compound	case	functional	remark	result
Y–O bond cleavage in Y(OH)F(H2O)-OY(OH)2(H2O) (a cluster model of Y2O3) by H3PO4 in aqueous solution	microsolvated by 3 extra waters, 1 mol/L etchant, metal binds the entering ligand first	ωB97M-V/SMD//B3LYP-D4	this method missed its lab check; includes the metal's uptake of water; the metal may hold too few waters; forms with a further bridge, which can be much lower, were left out	electronic energy change on forming the reactant complex from the isolated reactants -248.3 kJ mol⁻¹; electronic energy of the Y–O bond-forming first transition state with respect to the separated reactants -244.6 kJ mol⁻¹
aqueous H2O2 oxidation, with HCl participating, of the Si–Ge bond in a cluster mimicking SiGe (SiH3-GeH3)	microsolvated by 3 additional waters, 1 M etchant with its components preassociated, oxidation in a single step	ωB97M-V/SMD//B3LYP-D4	this method missed its lab check	electronic energy change on forming the reactant complex from the isolated reactants -17.1 kJ mol⁻¹; electronic energy of the transition state relative to the separated reactants (Si-O forms, Ge-O forms, Si-Ge breaks, O-O breaks and 2 H transfers) 86.2 kJ/mol; electronic energy ΔE of the product complex referenced to the free reactants -461.7 kJ mol⁻¹
Ti–O bond cleavage in Ti(OH)3-OTi(OH)3 (a cluster model of TiO2) by H3PO4 in aqueous solution	microsolvated by 2 extra waters, 1 mol/L etchant, metal binds the entering ligand first	ωB97M-V/SMD//B3LYP-D4	this method missed its lab check; includes the metal's uptake of water; the metal may hold too few waters; forms with a further bridge, which can be much lower, were left out	electronic energy change on forming the reactant complex from the isolated reactants -91.8 kJ mol⁻¹; electronic energy of the Ti–O bond-forming first transition state with respect to the separated reactants -91.7 kJ mol⁻¹; reaction intermediate electronic energy (bond not yet cleaved, incoming non-water group coordinated to the metal, zero at infinitely separated reactants) -123.7 kJ mol⁻¹; electronic energy of TS2 (Ti-O bond cleavage) relative to the separated reactants -61.1 kJ mol⁻¹; electronic energy ΔE of the product complex referenced to the free reactants -89.1 kJ mol⁻¹
aqueous-phase silicon–oxygen bond scission by H3PO4 with H3O⁺ participation in silicon oxynitride modeled as the Si(NH2)2(OH)-OSiH3 cluster	3 extra explicit H2O, [preassociated etchant] = 1 M, associative mechanism	ωB97M-V/SMD//B3LYP-D4	this method missed its lab check	electronic energy change on forming the reactant complex from the isolated reactants -96.4 kJ mol⁻¹; electronic energy change from the isolated reactants to the first TS (silicon–oxygen bond formation and hydrogen transfer) -82.7 kJ mol⁻¹; electronic energy of INT1 (adduct) relative to the isolated reactants -126.9 kJ mol⁻¹; electronic energy ΔE of the second TS (transfer of H) measured from the separated reactants -96.3 kJ mol⁻¹; E_el(INT2, adduct) − E_el(separated reactants) -110.5 kJ mol⁻¹; third-step (H transfer) transition-state electronic energy relative to the reactants at infinite separation -95.2 kJ mol⁻¹
wet-etch step in which aqueous F⁻ breaks the W-N bond of WO2(OH)-NHWO2OH (a surface cluster model of surface-oxidized tungsten nitride)	microsolvated by 3 extra waters, 1 mol/L etchant, metal binds the entering ligand first	ωB97M-V/SMD//B3LYP-D4	this method missed its lab check; includes the metal's uptake of water; the metal may hold too few waters; forms with a further bridge, which can be much lower, were left out	electronic energy change on forming the reactant complex from the isolated reactants -160.5 kJ mol⁻¹; electronic energy change from the isolated reactants to the first TS (tungsten–fluorine bond formation and hydrogen transfer) -131.2 kJ mol⁻¹; reaction intermediate electronic energy (bond not yet cleaved, incoming non-water group coordinated to the metal, zero at infinitely separated reactants) -181.5 kJ mol⁻¹; electronic energy of TS2 (W-N bond cleavage) relative to the separated reactants -144.5 kJ mol⁻¹; electronic energy ΔE of the product complex referenced to the free reactants -216.1 kJ mol⁻¹
edge-site SiHF-Si bond of a Si10 cluster model of H-terminated Si(100), oxidized in water by a CH3CO3H + HF mixture	extra explicit H2O: 3, etchant: 1 M and preassociated, oxidation: multistep	ωB97M-V/SMD//B3LYP-D4	this method missed its lab check	electronic energy change on forming the reactant complex from the isolated reactants -36.3 kJ mol⁻¹; electronic energy change from the isolated reactants to the first TS (silicon–oxygen bond formation and hydrogen transfer) -14.0 kJ mol⁻¹; electronic energy of the adduct intermediate relative to the separated reactants -20.5 kJ mol⁻¹; ΔE_el of the second saddle point vs. separated reactants, Si-O forms, Si-Si breaks, O-O breaks and H transfer 10.3 kJ mol⁻¹; electronic energy ΔE of the product complex referenced to the free reactants -545.1 kJ mol⁻¹
Hf–O bond cleavage in Hf(OH)3-OHf(OH)3 (a cluster model of HfO2) by H3PO4 in aqueous solution	microsolvated by 6 extra waters, 1 mol/L etchant, metal binds the entering ligand first	ωB97M-V/SMD//B3LYP-D4	this method missed its lab check; includes the metal's uptake of water; the metal may hold too few waters; forms with a further bridge, which can be much lower, were left out	electronic energy change on forming the reactant complex from the isolated reactants -248.6 kJ mol⁻¹; electronic energy of the Hf–O bond-forming first transition state with respect to the separated reactants -229.0 kJ mol⁻¹; reaction intermediate electronic energy (bond not yet cleaved, incoming non-water group coordinated to the metal, zero at infinitely separated reactants) -269.7 kJ mol⁻¹; electronic energy ΔE of the product complex referenced to the free reactants -252.9 kJ mol⁻¹
aqueous reaction of H3PO4 with Si(NH2)3–NH2 (a molecular model of silicon nitride) to cleave the Si–N linkage	cluster-continuum, 1 added explicit waters, etchant at 1 M, addition–elimination via an adduct	ωB97M-V/SMD//B3LYP-D4	this method missed its lab check	electronic energy change on forming the reactant complex from the isolated reactants -92.5 kJ mol⁻¹; electronic energy change from the isolated reactants to the first TS (silicon–oxygen bond formation and hydrogen transfer) -74.3 kJ mol⁻¹; electronic energy of the adduct intermediate relative to the separated reactants -174.9 kJ mol⁻¹; electronic energy of TS2 (Si-N bond cleavage) relative to the separated reactants -112.2 kJ mol⁻¹; electronic energy ΔE of the product complex referenced to the free reactants -215.7 kJ mol⁻¹